DFT results

We ran DFT-PBEsol on Mg2Cd4S3Se3 in P3m1 ((0001) in-plane biaxial strain of +1%) (remark: without LO-TO splitting) and found that its top zone-centre optical mode is 354 1/cm.

When CaLu2O4 in Fd-3m is calculated with DFT-PBEsol (remark: without LO-TO splitting), the top zone-centre optical mode is 578 1/cm.

When Lu3CuO6 in P-1 is calculated with DFT-HSE06 (remark: without LO-TO splitting), the top zone-centre optical mode is 656 1/cm.

When Hf3Mn2In in Cmmm is calculated with HISS (remark: doubtful: a missing or small moment may come from starting with too little spin, or none; without LO-TO splitting), the top zone-centre optical mode is 248 1/cm.

When CsLiZnF6 in P312 is calculated with DFT (LDA) (remark: doubtful: it relaxed to a cell whose proportions differ from the given one's by over 8%; without LO-TO splitting), the top zone-centre optical mode is 467 1/cm.

When InAl3N2As2 in Cm is calculated with DFT-PBEsol (remark: without LO-TO splitting), the top zone-centre optical mode is 554 1/cm.

When GaAlB2Sb4 in Pmm2 (+3% biaxial strain in the (001) plane) is calculated with DFT-PBEsol (remark: without LO-TO splitting), the top zone-centre optical mode is 488 1/cm.

When Ir2CuZn in C2/m is calculated with DFT-HSE06 (remark: without LO-TO splitting), the top zone-centre optical mode is 251 1/cm.